DFT results

According to B3LYP-D4/C-PCM with 12 explicit outer waters, aqueous [Cu(NO3)(H2O)5]⁺ (octahedral, doublet, ligand bound by 1 O; ligand, in any protonation state: nitrate) has a mean Cu–O_ligand bond distance of 2.087 Å, an average copper–water bond length of 2.148 Å, a number of H-bonds donated by the solute to the outer waters of 9 and a total number of HBs accepted from the outer solvating waters of 5.